| compound | symmetry | theory | calculated change of the functional's gap to the α-NaFeO2-type form [eV] | change of volume to the α-NaFeO2-type form [%] |
|---|---|---|---|---|
| MgSnP2 | I-42d, no. 122 | the relaxation of a second structure type (r2SCAN) | -1.76 | -20.7 |
| chalcopyrite cadmium silicon diarsenide | - | the relaxation of a second structure type (r2SCAN) | -1.09 | -18.0 |